{"compound": "amorphous InGaZnO4", "system": "Zn atom (bonded to 4 O; 3.67 Å from the defect) at interstitial H (charge -1; as a hydroxyl; nearest metals Ga at 2.7 Å, In at 2.8 Å, In at 2.8 Å, Zn at 2.9 Å and In at 2.9 Å)", "method": "HSE06 on r2SCAN geometries", "remark": "such values missed their lab check; a learned potential made the glass; it may ionize in a larger cell; metals trap two of the electrons, and in HSE06 such forms are almost never as stable as charge +1", "quadrupole coupling C_Q of ⁶⁷Zn [MHz]": 20.4}